Calculated properties

Formula & Symmetry & Case & Functional & Result \\
\hline
cubic BaFeO₃ & - & chromium substitutional on iron (Cr(Fe)), 1 in 7 & r2SCAN meta-GGA & substitutional energy -2.55 eV \\
Ir7Rh2 & P-31m & (10-10) surface, 8.1 Å film & PET-MAD-S 1.6 (machine-learned potential) & surface energy per unit area 2.78 J/m² \\
As₃Ca₃Mg₆PSb₂ & #157 & - & HSE06 hybrid DFT & volume per atom 24.7 Å3/atom \\
Ta2W2S7Se & Cm & - & rVV10 & formation energy per atom -0.97 eV per atom \\